compound; symmetry; case; method; result
CaNi₂Ga₂; I4/mmm; neutral vacancy on the Ga sublattice, 25-atom cell; BEEF-vdW; electronic DOS in a window of about ±0.4 eV centered on the Fermi energy 0.598 states/eV per atom
Zr₅TiZn₄; P4/mmm; neutral vacancy on the Ti sublattice, 40-atom cell; r2SCAN meta-GGA; electronic DOS in a window of about ±0.4 eV centered on the Fermi energy 0.784 states/eV per atom
HfMo₂; Fd-3m; -; rMS-RPBEl; electronic DOS in a window of about ±0.4 eV centered on the Fermi energy 0.571 states/eV per atom
Ca2Pd3Sn2; R3m; -; r2SCAN+SOC; electronic DOS in a window of about ±0.4 eV centered on the Fermi energy 0.506 states/eV per atom
Co₈Ga₇Ni; Fd-3m; far pair; MS-B86bl; "electronic DOS in a window of about ±0.4 eV centered on the Fermi energy 0.530 states/eV per atom; DOS spin polarization near E_F 16.92 %; total spin magnetic moment of the cell 6.022 μB; maximum local spin moment 0.759 μB"
Y₄As₃Te; P6₃/mmc; -; r2SCAN+SOC; electronic DOS in a window of about ±0.4 eV centered on the Fermi energy 0.249 states/eV per atom
Sn₄GeSi₇; P1; Al-on-Sn substitution (site 2 of 4), 1 in 12; DFT (PBEsol); electronic DOS in a window of about ±0.4 eV centered on the Fermi energy 0.082 states/eV per atom
Mg₃Pd₁₂Ga; P4/mmm; neutral N in an interstitial position, 32-atom cell; r2SCAN+rVV10; electronic DOS in a window of about ±0.4 eV centered on the Fermi energy 0.696 states/eV per atom